Within DFT-r2SCAN, monoclinic Al4GeO8 (space group C2/m) is found to have a me* along b of 0.37 m0, an electron effective mass me* at 16° from the (001) normal of 0.47 m0 and an effective mass mn* for electrons 16° away from the a axis of 0.52 m0.
triclinic lithium niobium oxide Li11Nb12O36 (space group P1) was studied in DFT-r2SCAN, where its electron m* at 6° relative to [1−10] equals 1.8 m0 and its electron m* at 2° relative to [110] equals 8.4 m0.
Cu4FeGe2S7 (space group C2) was studied in DFT-r2SCAN, where its conduction-band effective mass 2° off the bc-plane normal equals 4.2 m0, its electron mass 2° off the c-axis equals 9.4 m0 and its me* along b equals 13 m0.
Within r2SCAN+U+rVV10, monoclinic cesium trichlorotitanate(III) (space group C2/m) is found to have a me* along b of 8.3 m0 and an effective mass mn* for electrons 2° away from the a axis of 15 m0.
monoclinic AuSbS3 (space group P21/c) was studied in r2SCAN+rVV10, where its conduction-band effective mass 11° off the bc-plane normal equals 0.19 m0, its electron mass 11° off the c-axis equals 0.89 m0 and its me* along b equals 1.0 m0.
hexagonal EuYSi4N7 (space group P63mc) was studied in DFT-r2SCAN, where its electron effective mass in the ab plane equals 0.60 m0 and its electron effective mass along c equals 0.39 m0.
Within r2SCAN+rVV10, triclinic thallium mercury technetium chloride TlHg2TcCl8 (space group P-1) is found to have an electron effective mass along [110] of 1.1 m0, an electron effective mass me* at 4° from the (001) normal of 14 m0 and an electron m* at 11° relative to [1−10] of 27 m0.
Within r2SCAN+rVV10, rhombohedral PuSbCl6 (space group R-3) is found to have an electron effective mass in the ab plane of 6.7 m0 and an electron effective mass along c of 5.2 m0.
Tb7MnBr12 (space group R-3) was studied in r2SCAN+rVV10, where its electron effective mass in the ab plane equals 10 m0 and its electron effective mass along c equals 3.7 m0.
Within DFT-r2SCAN, Cs2RaNb2O7 (space group C2/m) is found to have an electron effective mass along the a axis of 0.55 m0 and a me* along b of 0.94 m0.
SrHgGeS4 (space group Ama2) was studied in r2SCAN+rVV10, where its electron effective mass along c equals 0.51 m0, its electron effective mass along the a axis equals 0.85 m0 and its me* along b equals 1.4 m0.
orthorhombic magnesium iron fluoride MgFeF4 (space group Cmmm) was studied in r2SCAN+U, where its electron effective mass along c equals 3.0 m0, its me* along b equals 4.5 m0 and its electron effective mass along the a axis equals 5.1 m0.
orthorhombic copper silver sulfide (space group Cmcm) was studied in DFT-r2SCAN, where its electron effective mass along c equals 0.55 m0, its me* along b equals 0.56 m0 and its electron effective mass along the a axis equals 1.1 m0.
monoclinic LiAc(CN2)2 (space group P21/m) was studied in DFT-r2SCAN, where its me* along b equals 0.77 m0, its conduction-band effective mass 5° off the bc-plane normal equals 1.6 m0 and its electron mass 5° off the c-axis equals 3.0 m0.
Within r2SCAN+rVV10, Cs3Na2Cl5 (space group Immm) is found to have an electron effective mass along the a axis of 0.44 m0, a me* along b of 0.46 m0 and an electron effective mass along c of 0.47 m0.
orthorhombic Rb5PSe4Cl2 (space group Amm2) was studied in r2SCAN+rVV10, where its me* along b equals 0.78 m0, its electron effective mass along c equals 1.4 m0 and its electron effective mass along the a axis equals 8.6 m0.